When La2MgAg3Sn4 (P-4m2) is calculated with r2SCAN, the electric field gradient Vzz at La is 6.09 ×10²¹ V/m², the EFG asymmetry parameter η at the La site is 0.15, the magnitude of e²qQ/h at the La site is 30.3 MHz, the La NQR frequency ν_NQR (highest line) is 6.48 MHz, the electric field gradient Vzz at Mg is -0.76 ×10²¹ V/m² and the EFG asymmetry parameter η at the Mg site is 0.00.
We ran r2SCAN+rVV10 on AlNa3K6Sb4 (P63/mmc, hexagonal) and found that its electron occupation of the 3p subshell per potassium atom is 6.0, its potassium 3p band centre (filled states only, valence band top at zero) is -14.72 eV, its electron occupation of the 3p subshell per aluminum atom is 2.2, its electron occupation of the 5s subshell per antimony atom is 1.7, its antimony 5s band centre (filled states only, valence band top at zero) is -7.97 eV and its electron occupation of the 5p subshell per antimony atom is 4.5.
When GaAuTa4C2 (P-6m2, hexagonal) is calculated with r2SCAN, the electron occupation of the 5d subshell per tantalum atom is 3.9, the band center ε_5d − EF of occupied Ta states is -3.68 eV, the electron occupation of the 5d subshell per gold atom is 9.5, the band center ε_5d − EF of occupied Au states is -5.06 eV, the electron occupation of the 4s subshell per gallium atom is 1.1 and the band center ε_4s − EF of occupied Ga states is -6.96 eV.
When BaLaAuS3 (Cmcm) is calculated with r2SCAN+rVV10, the heat of formation is -1.9 eV per atom.
We ran r2SCAN + SOC on Sn2CaBa3O6 (P-3m1, trigonal) and found that its r2SCAN gap with SOC is 2.16 eV.
When NbRuAs (Pnma) is calculated with r2SCAN, the heat of formation is -0.6 eV per atom.
When AcMnTlBr6 (P-31c, trigonal) is calculated with r2SCAN+U+rVV10, the heat of formation is -1.6 eV per atom.
We ran r2SCAN on Pd3Li4KF12 (Im-3, cubic) and found that its magnetic moment is 0.1 μB per atom.
When SnY5Te5 (C2/m, monoclinic) is calculated with r2SCAN+rVV10, the lightness in the CIE L*a*b* color space is 61, the a* coordinate in CIELAB color space is 0.00, the b* value is -4 and the C* (CIELAB color) is 4.
We ran r2SCAN on Sc8Ge3SbTe4 (R-3m, rhombohedral) and found that its average volume of scandium atoms by Bader partitioning is 12.1 Å³, its average volume of germanium atoms by Bader partitioning is 32.8 Å³, its average volume of antimony atoms by Bader partitioning is 36.8 Å³ and its average volume of tellurium atoms by Bader partitioning is 37.8 Å³.
We ran r2SCAN on Al4YLa3 (P4/mmm, tetragonal) and found that its average volume of lanthanum atoms by Bader partitioning is 25.4 Å³, its average volume of yttrium atoms by Bader partitioning is 17.8 Å³ and its average volume of aluminum atoms by Bader partitioning is 29.7 Å³.
When IrY2La (Pnma, orthorhombic) is calculated with r2SCAN, the NN La–Ir separation is 2.72 Å and the NN Y–Ir separation is 2.85 Å.
We ran r2SCAN on Al2PtCo (P4/mmm, tetragonal) and found that its magnetic moment is 0.2 μB per atom.
We ran r2SCAN on SrCa2Pd3Pt6 (R-3m) and found that its lightness in the CIE L*a*b* color space is 84, its a* coordinate in CIELAB color space is -2, its b* value is 7 and its C* (CIELAB color) is 7.
We ran r2SCAN on Y3Ca3Si4 (Amm2, orthorhombic) and found that its electronic density of states at the Fermi level N(EF) is 0.45 per eV per atom.
We ran r2SCAN+rVV10 on Eu4OCl6 (P63mc, hexagonal) and found that its conduction-band effective mass is 0.46 m_0.
We ran r2SCAN on Ca4Pt (I41/amd) and found that its electron occupation of the 5d subshell per platinum atom is 9.6 and its band center ε_5d − EF of occupied Pt states is -3.31 eV.
When Zn6Ag6Ba (Immm, orthorhombic) is calculated with r2SCAN, the reflectance (λ = 450 nm) is 67 %, the reflectance (λ = 550 nm) is 73 %, the reflectance (λ = 633 nm) is 76 % and the reflectance (λ = 650 nm) is 76 %.
We ran r2SCAN on OsAlBaO6 (P312, trigonal) and found that its electron occupation of the 5p subshell per barium atom is 5.9, its barium 5p band centre (filled states only, valence band top at zero) is -11.43 eV, its electron occupation of the 3p subshell per aluminum atom is 0.6, its aluminum 3p band centre (filled states only, valence band top at zero) is -5.16 eV, its electron occupation of the 5d subshell per osmium atom is 4.8 and its osmium 5d band centre (filled states only, valence band top at zero) is -6.16 eV.
We ran r2SCAN on RhCoCaGe2 (I-4m2, tetragonal) and found that its electronic density of states at the Fermi level N(EF) is 0.31 per eV per atom.
When PtKRbP2 (Cmcm, orthorhombic) is calculated with r2SCAN+rVV10, the electron DOS mass mde is 3.2 m_0, the effective density of states for electrons at room temperature is 1.5e+20 cm⁻³, the energy separation to the next conduction band is 0.00 eV, the hole mass is 0.43 m_0, the m*_DOS,h is 4.3 m_0 and the NV (300 K) is 2.2e+20 cm⁻³.
When CuAc2O4 (I4/mmm, tetragonal) is calculated with r2SCAN+U, the electron occupation of the 2p subshell per oxygen atom is 4.8 and the oxygen 2p band centre (filled states only, valence band top at zero) is -2.27 eV.
We ran r2SCAN on Pd13Te2 (P-1, triclinic) and found that its C24 is -21.5 GPa, its C25 is -1.6 GPa, its C26 is 1.7 GPa, its C34 is 15.8 GPa, its C35 is 13.5 GPa and its C36 is -4.6 GPa.
We ran r2SCAN on Zr2ScK3S6 (C2/m, monoclinic) and found that its plasma frequency is 2.89 eV, its Fermi velocity vF (rms) is 4.24 ×10⁵ m/s, its ρλ is 25.4 ×10⁻¹⁶ Ω m², its minimum unscreened plasma frequency is 1.03 eV, its Drude plasma energy (maximum over directions) is 3.48 eV and its ρ × λ (best axis) is 17.5 ×10⁻¹⁶ Ω m².